Simulation summary

* amorphous InZnO_x (In/Zn = 1/5), O atom (neighbours Zn at 1.93 Å (which has 3 O), Zn at 1.94 Å (4 O), Zn at 2.01 Å (4 O), Zn at 2.13 Å (4 O); 1.95 Å from the defect) at an O vacancy (charge +2; the missing O was bonded to 4 Zn; nearest metals Zn at 2.1 Å, Zn at 2.4 Å, Zn at 2.5 Å, Zn at 3.1 Å and Zn at 3.2 Å), 1 eV smearing, energy calibration from the experimental ZnO peak position: r²SCAN with half a core hole (remark: not checked against measurements; a learned potential made the glass; includes a lasting rearrangement of the glass) oxygen K-edge photoabsorption cross section at peak 1 of 2 1.17 Mb, oxygen K-edge photoabsorption cross section at peak 2 of 2 0.68 Mb